Calculated properties

[optPBE-vdW] Hf₃Zr₂S₉Se (No. 156), neutral interstitial Se, 45-atom cell, from the pure elements (remark: doubtful: it includes the strain energy of another functional's geometry): E_form = 1.91 eV
[r²SCAN+SOC] Zr2Sn (I4/mcm): density of states within about 0.4 eV of the Fermi energy = 0.525 states/eV per atom
[r²SCAN] Rb₂MgCdF₆ (No. 225), Hg on the Cd site, 1 in 4: substitution energy = 2.77 eV
[GGA-PBEsol] ScCrS₃ (No. 148): calculated largest energy gap near the Fermi level = 0.515 eV, calculated E_gap (HOMO-LUMO) = 0.515 eV
[GGA-PBEsol] MnCo₄Ga₃ (No. 166), Ru on the Co site (8-fold site), 1 in 16: a-axis length = 4.019 Å, c-axis length = 19.71 Å, ⟨d_NN⟩ (dopant site, 8-fold coordination) = 2.496 Å, per-atom volume change ΔV/V_0 = 1.133 %
[PET-OMAD-S (machine-learned potential)] SrLa₂Cu₄Ag₂ (No. 38) (remark: doubtful: it relaxed to a cell whose proportions differ from the given one's by over 8%): K_0 = 55 GPa
[GGA-PBEsol] Sr₂ZnGeN (No. 2), neutral Ge vacancy, 30-atom cell: density of states within about 0.4 eV of the Fermi energy = 0.250 states/eV per atom
[PET-OMat-S (machine-learned potential)] Sc₂ZrN₃ (No. 164): formation energy from the elements = -1.96 eV atom⁻¹